## monoclinic BrHK2S in P2_1/m
hybrid DFT (HSE06) results
lattice parameter a: 6.661 Å
length of lattice vector b: 4.857 Å
c lattice constant: 9.064 Å
theoretical density: 2.180 g/cm³
mean nearest-neighbour (NN) spacing: 2.355 Å
angle between the a and c axes of the conventional cell: 96.67 deg

## rhombohedral BaLaTe2 in R3m, V(Ba)^0 defect, supercell of 28 atoms
r2SCAN+SOC results
D(E) averaged from about 0.4 eV below to about 0.4 eV above E_F: 0.530 states/eV per atom

## rhombohedral Au2Ni3Sn2(10-11) surface in R-3m, 11.0 Å thick
DFT (PBEsol) results
work function: 4.62 eV

## Al2GeS in I-42d, (110) surface, 7.9 Å film
hybrid DFT (HSE06) results
calculated minimum vertical band gap: 1.421 eV

## monoclinic N3WY(001) surface in C2/c, 11.6 Å thick
hybrid DFT (HSE06) results
calculated minimum vertical band gap: 2.655 eV

## hcp Co in P63/mmc, Ge substituting for Co, 1 in 36
DFT (r2SCAN) results
substitution energy: -0.02 eV

## monoclinic BaLi4O4Sr in C2/m
DFT (PBEsol) results
mean nearest-neighbour (NN) spacing: 2.037 Å
angle between the a and c axes of the conventional cell: 118.1 deg
mean bond length at the Sr site for 6-fold coordination: 2.553 Å

## orthorhombic La2RhSn4 in Amm2
SevenNet-0 (machine-learned potential) results
atomic volume: 27.1 A^3/atom

## orthorhombic N2OTaY(010) surface in Pmc2_1, 6.1 Å thick
DFT (PBEsol) results
ionization energy: 5.30 eV

## orthorhombic Fe3Mn13 in Amm2
r2SCAN+rVV10 results
D(E) averaged from about 0.4 eV below to about 0.4 eV above E_F: 0.716 states/eV per atom
spin polarization near the Fermi level: -57.06 %
maximum atom-resolved spin moment: 3.823 μB

## ZrSnPt2S8 in P-3m1, neutral Pt-on-S antisite (site 2 of 4), 36-atom cell, from the pure elements
rev-vdW-DF2 results
formation energy E_f: 1.29 eV

## cubic Cu2GaMn(110) surface in Fm-3m, 4.1 Å thick
BEEF-vdW results
remark: doubtful: it includes the strain energy of another functional's geometry
E_surf: 1.19 J/m^2